[r2SCAN+U] Tl2CoPtF6 [P4/mmm]: net magnetization = 0.00 μB per atom
[PBE] KNaMgTe2 [Ima2]: shear modulus of elasticity = 5 GPa, elastic modulus = 13 GPa